According to DFT (r2SCAN), Nb2CN [Fd-3m, cubic] (remark: doubtful: it includes the strain energy of another functional's geometry) has a total energy with respect to the R-3m-ordered phase of 9.169 meV atom⁻¹. At the HSE03 level, Pb2SSe [P4/mmm, tetragonal] (remark: doubtful: it includes the strain energy of another functional's geometry) shows a total energy with respect to the R-3m-ordered phase of 8.621 meV atom⁻¹. According to EAM (force field), intermetallic PtPd [Fd-3m, cubic] has a total energy with respect to the R-3m-ordered phase of 0.935 meV atom⁻¹.